Calculated properties

CsCaBi (space group #129), at a pressure of 3 GPa by SG4 -> elastic stiffness c33 44.72 GPa, elastic stiffness c44 2.76 GPa, Poisson's ratio (Hill) 0.380, polycrystalline P-wave velocity 2.678 km s⁻¹, transverse acoustic velocity v<sub>T</sub> in polycrystalline form 1.180 km s⁻¹, Debye temperature Θ<sub>D</sub> from the average sound velocity 117.3 K
HfTi<sub>2</sub>S<sub>6</sub> (space group #12), keeping the HfZr<sub>2</sub>S<sub>6</sub> lattice by HSE12s -> calculated lowest direct band-gap energy E<sub>dir</sub> 1.360 eV
C<sub>5</sub>H<sub>5</sub>N<sub>3</sub>O (space group #2), at a pressure of 4 GPa by r2SCAN+D3(BJ) (remark: without LO-TO splitting) -> highest-frequency Γ mode without LO–TO splitting 3572 1/cm
Ta2Co3Ag2 (space group R3m) by MACE-MPA-0 (machine-learned potential) -> frequency of the lowest Γ-point optical mode (negative values denote imaginary frequencies) 28.35 1/cm
Sr2Au6In (space group Fm-3m), at 1 GPa by r2SCAN meta-GGA -> length of lattice vector a 9.472 Å, mass density 11.50 g/cc, mean nearest-neighbor separation 2.851 Å, d<sub>min</sub>(Au–first shell) 2.704 Å, longest Au–neighbour distance in the first coordination sphere 2.874 Å, relative volume variation -1.349 %
Cu<sub>7</sub>Pb (space group #139) by HSE06 hybrid DFT (remark: doubtful: it relaxed to a cell whose proportions differ from the given one's by over 8%) -> calculated electronic band gap 0.0 eV
Ru<sub>2</sub>VO<sub>6</sub> (space group #136) by HSEsol -> calculated electronic band gap 0.0 eV
Mg2GeSiP4 (space group I-4) by DFT (PBEsol) -> V/N 21 Å³/atom